{"compound": "Ag2GeO3", "space_group": "Cmc21", "method": "r²SCAN + SOC", "remark": "The undoped crystal's own electrons and holes change the coefficient by 10 μV/K or more up to 10¹⁸ per cm³ at 300 K, up to 10²⁰ at 600 K and up to 10²⁰ at 900 K, and the second set's often at heavier doping and lower temperature too. Those values, of which some even have their sign reversed, hang on the gap, and on giving electrons and holes the same relaxation time. r2SCAN usually makes a gap too narrow. HSE06 gives these bands a gap of 1.18 eV", "undoped Seebeck coefficient with scattering by density of states (300 K) [μV/K]": -406, "undoped Seebeck coefficient with scattering by density of states (600 K) [μV/K]": -219, "undoped Seebeck coefficient with scattering by density of states (900 K) [μV/K]": -160}
{"compound": "Ho3Pd4Ge4", "space_group": "Immm", "method": "r2SCAN", "electron phonon coupling lambda": 0.60, "three lowest branches share of lambda [%]": 18, "superconducting temperature without 4f moments [K]": 2.2, "superconducting temperature anisotropic without 4f moments [K]": 2.8, "superconducting temperature by McMillan's formula without 4f moments [K]": 2.4, "superconducting temperature by Allen and Dynes formula without 4f moments [K]": 2.5}
{"compound": "Er2SiO5", "space_group": "P21/c", "system": "at 300 K", "method": "r2SCAN", "frequency below which heat is carried (50%) [cm-1]": 57, "frequency below which heat is carried (90%) [cm-1]": 191}
{"compound": "Pb6SeS5", "space_group": "C2/m", "method": "r²SCAN+rVV10", "vibrational free energy (50 K) [meV/atom]": 18, "vibrational free energy (100 K) [meV/atom]": 9, "vibrational free energy (200 K) [meV/atom]": -22, "vibrational free energy (298 K) [meV/atom]": -64, "vibrational free energy (600 K) [meV/atom]": -240, "vibrational free energy (1000 K) [meV/atom]": -532}
{"compound": "CuF3", "space_group": "Im-3", "method": "r²SCAN and HSE06", "strongest infrared line [cm-1]": 548, "strongest infrared line's intensity [km/mol]": 1399, "total infrared intensity [km/mol]": 1628, "highest polar longitudinal frequency [cm-1]": 655}
{"compound": "TiNb3Ir4", "space_group": "P4/mmm", "method": "PBEsol + SOC", "phonon-limited resistivity at 300 K [μΩ cm]": 32.0}
{"compound": "pyrochlore Dy2V2O7", "method": "r²SCAN+U", "remark": "without LO-TO splitting", "highest zone-center phonon frequency [cm-1]": 746}
{"compound": "CaFeO2Cl", "space_group": "C2/m", "system": "for T = 600 K", "method": "r²SCAN+U", "cubic forces at classical thermal displacements percent of harmonic": 25, "four phonon percent of heat carrying phonons scattering": 16, "tunnelling percent of conductivity": 17}